{"formula": "bare MgO(100)", "case": "etch step CF3I(g) → CF3 (on 2 Mg and 1 O) + I (on 2 Mg), with the surface's Mg-O parted (CF3I breaking its C-I bond), 1.41 nm² cell", "xc": "r2SCAN+rVV10", "remark": "charges from the smooth valence density", "q_Bader(reacting Mg) at the TS [e]": 1.67, "q_Bader(reacting O) at the TS [e]": -1.32, "q_Bader(reacting C) at the TS [e]": 1.92, "q_Bader(reacting I) at the TS [e]": -0.36}